DFT results

[r²SCAN] rhombohedral V2Mn3Ge2 (R3m): mean atomic volume = 15 Å³/atom
[r2SCAN+rVV10] orthorhombic Na2SrI4 (Imma): mean atomic volume = 42 Å³/atom
[r²SCAN] Cu4Au3Ga4 (P1): mean atomic volume = 15 Å³/atom
[r²SCAN] monoclinic Y2Rh2Cu (C2/c): mean atomic volume = 19 Å³/atom